[r²SCAN+rVV10] HfSbSe6Ti (P21/m, No. 11): formation energy from the elements = -1.0 eV atom⁻¹
[r²SCAN+U] CuFeNbO6 (P42nm, No. 102): formation energy from the elements = -1.7 eV atom⁻¹
[r²SCAN+rVV10] Co2La2S5 (Cmc21, No. 36): formation energy from the elements = -1.6 eV atom⁻¹
[r²SCAN+rVV10] Al2RhSe5 (P21/c, No. 14): formation energy from the elements = -0.7 eV atom⁻¹
[r2SCAN] LiNbO3-type MnO3Ti: formation energy from the elements = -2.8 eV atom⁻¹ [observed: MnO3Ti (R-3): formation enthalpy = -1358.5 kJ/mol (298 K)]
[r²SCAN+rVV10] HfMoSnTe6 (P1, No. 1): formation energy from the elements = -0.5 eV atom⁻¹
[r²SCAN+rVV10] MgP4Pd5 (P4/mbm, No. 127): formation energy from the elements = -0.5 eV atom⁻¹
[r2SCAN] BSc4 (Cmcm, No. 63): formation energy from the elements = -0.2 eV atom⁻¹
[r2SCAN] NbO4Si (C2, No. 5): formation energy from the elements = -2.9 eV atom⁻¹
[vdW-DF-cx] tetragonal SiS2 (I-42d): formation energy from the elements = -0.7 eV atom⁻¹ [observed: SiS2 (Ibam): formation enthalpy = -250.6 kJ/mol (298 K)]
[r²SCAN+rVV10] As3Mn7 (C2/m, No. 12): formation energy from the elements = -0.2 eV atom⁻¹
[r2SCAN] Co3Te4 (Fd-3m): formation energy from the elements = -0.1 eV atom⁻¹
[r2SCAN] LaSn3Si3 (P4/nmm): formation energy from the elements = -0.1 eV atom⁻¹
[r2SCAN] O5RuZn3 (Pnma, No. 62): formation energy from the elements = -1.4 eV atom⁻¹
[r2SCAN] As2O5PtSr (Cmc21, No. 36): formation energy from the elements = -1.7 eV atom⁻¹
[r²SCAN+rVV10] MoS3 (P-3m1, No. 164): formation energy from the elements = -0.5 eV atom⁻¹ [observed: MoS3 (phase not stated): formation enthalpy = -256.1 kJ/mol (298 K)]